First-principles data

Within PBEsol, S on the O site (SO) (next to 1 Cd and 5 Mg) in Mg3CdO4 in Cmmm, No. 65 (1 in 16) is found to have an energy of substitution of 3.66 eV.
Sb on the Ti site (SbTi) in ZrGa2-type TiAl2 (1 in 12) was studied in PBEsol, where its energy of substitution equals 2.53 eV.
Within PET-OMat-S (machine-learned potential), Au substituting for Pd in PdAl in P213 (1 in 16) is found to have an energy of substitution of 0.88 eV.
Within r2SCAN+D3(BJ), Ga substituting for Sn (site 3 of 3) in NbSn3S7Se in P3m1 (1 in 9) is found to have an energy of substitution of 0.72 eV.
S on the O site (SO) (site 1 of 2) in Na3Ca2TaO6 in Fddd, No. 70 (1 in 12) was studied in r2SCAN, where its energy of substitution equals 3.29 eV.
Zn substituting for Ga in HfCuGaAl in Pmmm (1 in 8) was studied in r2SCAN, where its energy of substitution equals 0.54 eV.
Within r2SCAN+SOC, Si on the As site (SiAs) in B8 AlAs (1 in 36) (remark: doubtful: it includes the strain energy of another functional's geometry) is found to have an energy of substitution of 1.60 eV.
Within r2SCAN, Nb substituting for Sn in CaSnO3 in Pnma (1 in 8) is found to have an energy of substitution of -2.41 eV.
Within PBEsol, Ge on the Al site (GeAl) (site 3 of 5) in ZnGa3Al12 in P4/mmm, No. 123 (1 in 24) is found to have an energy of substitution of 0.33 eV.
Se on the Cl site (SeCl) (site 1 of 2) in Cs4AuHCl2 in P2/m, No. 10 (1 in 8) was studied in PBEsol, where its energy of substitution equals 3.09 eV.
Within SevenNet-l3i5 (machine-learned potential), In on the Ag site (InAg) in AgCuAu2Sn2 in C2/m, No. 12 (1 in 6) is found to have an energy of substitution of 0.10 eV.
Within HSE06, Zn on the Ga site (ZnGa) (next to 4 As) in GaAlAsSb in R3m, No. 160 (1 in 8) (remark: doubtful: it includes the strain energy of another functional's geometry) is found to have an energy of substitution of 0.58 eV.
Ag on the Zn site (AgZn) in WZn6 in Fm-3m, No. 225 (1 in 24) was studied in r2SCAN-L (remark: doubtful: it includes the strain energy of another functional's geometry), where its energy of substitution equals 1.12 eV.
Li on the Au site (LiAu) (site 2 of 3) in La2Au4AgGa3 in C222, No. 21 (1 in 12) was studied in MACE-MPA-0 (machine-learned potential), where its energy of substitution equals 0.29 eV.
Within PBEsol, Na substituting for Co in B2 CoGa in Pm-3m (1 in 16) is found to have an energy of substitution of 2.45 eV.
F on the O site (FO) in SrCu7O12 in Im-3, No. 204 (1 in 24) was studied in SevenNet-0 (machine-learned potential), where its energy of substitution equals -1.88 eV.
P substituting for Te in hexagonal GaTe in P63/mmc (1 in 16) was studied in r2SCAN+D3(BJ), where its energy of substitution equals 0.92 eV.
Within r2SCAN, Sn on the Ir site (SnIr) in La5Ir2O12 in C2/m, No. 12 (1 in 4) is found to have an energy of substitution of -2.71 eV.
Within HSE06, Bi on the Zr site (BiZr) in cubic MgZrF6 (1 in 4) is found to have an energy of substitution of 10.10 eV.
Within mBEEF, Ru on the Ir site (RuIr) in MgMoIr2 in P4/mmm, No. 123 (1 in 16) (remark: doubtful: it includes the strain energy of another functional's geometry) is found to have an energy of substitution of 0.76 eV.
As on the Se site (AsSe) (site 1 of 3) in Cd3HgSe4 in Pmn21, No. 31 (1 in 16) was studied in PBEsol, where its energy of substitution equals 1.82 eV.
Br on the O site (BrO) in cubic perovskite BaMoO3 in Pm-3m, No. 221 (1 in 24) was studied in HSE06 (remark: doubtful: the cell isn't fully relaxed), where its energy of substitution equals 6.24 eV.
Within r2SCAN, La on the Ba site (LaBa) in Ba2ScRuO6 in Fm-3m, No. 225 (1 in 6) (remark: not the ground state; doubtful: it includes the strain energy of another functional's geometry) is found to have an energy of substitution of -1.78 eV.
Within SevenNet-0 (machine-learned potential), Co on the Zr site (CoZr) in AlB2-type ZrB2 in P6/mmm, No. 191 (1 in 8) is found to have an energy of substitution of 3.67 eV.